Compound & Symmetry & Case & Method & Remark & Highest-frequency Γ mode without LO–TO splitting [cm-1] \\
\hline
RbSiH₂ & C2 & - & HSE06 & without LO-TO splitting & 1939 \\
BaMgW₂O₈ & I4̄m2 & - & r2SCAN & without LO-TO splitting & 1008 \\
BeCd4Se3Te2 & Imm2 & at 1 GPa & r2SCAN & without LO-TO splitting & 443 \\
Hg2Cu3S3Te2 & R3m & - & MACE-MPA-0 (machine-learned potential) & without LO-TO splitting & 300 \\
CsY2TlTe4 & P-6m2 & - & MACE-MPA-0 (machine-learned potential) & without LO-TO splitting & 191 \\
Sc5Co4Pd & P4/mmm & - & r2SCAN & doubtful: the cells may be in different spin or electronic states, so their differences needn't come from the stated change; without LO-TO splitting & 322 \\
KNaZnO₂ & C2/c & - & SevenNet-0 (machine-learned potential) & without LO-TO splitting & 504 \\
GaAlS₂Se & Cm & +1% biaxial strain parallel to (100), zero out-of-plane strain & LDA & without LO-TO splitting & 492 \\